DFT results

Task: estimate the DFT-r2SCAN result for PdZn7 in Fm-3m (remark: metallic, and in good metals electrons carry most of the heat).
Answer: electron thermal conductivity ke at 300 K (WF law) 130 W/(m·K), bulk modulus divided by modulus of rigidity 2.92, longitudinal elastic wave velocity (vl) 4.43 km/s, transverse speed of sound 2.15 km/s, Debye-averaged speed of sound 2.41 km/s, T_Debye 299 K and κL,min 0.84 W/(m·K)